Simulation summary

Within PBEsol on rescaled r²SCAN geometries, the V_W–O complex in tungsten nitride (WN) (Pm-3m, no. 221) (3-fold W-coordinated O, matrix N moved away from the lattice positions) (remark: not checked against measurements; the lowest interstitial has a host atom off its site, which may take a high barrier to reach; in the undisturbed crystal it would dissolve less, bind to vacancies much more strongly and perhaps move faster) is found to have an E<sub>b</sub> of interstitial O to the vacancy (no ZPE, E<sub>b</sub> > 0 for attraction) of 2.51 eV and a vacancy trap binding energy for the oxygen interstitial (attraction positive, r2SCAN ZPVE included) of 2.50 eV.